Simulation summary

slab model of the orthorhombic Pca21 ZrO$_2$ (100) surface (free-standing, 6 cation layers), c is the polar axis, 1×2 in-plane supercell, bare, 1 Ce on Zr sites per 51 Å² cell, in the outermost cation layer by r²SCAN on r²SCAN+rVV10 geometries (remark: not checked against measurements) → solution energy (taking up fluorite CeO2 and giving off monoclinic ZrO2) -0.129 eV per Ce, change on doping in the vacuum-level step (face near the dopants minus far face) -0.20 eV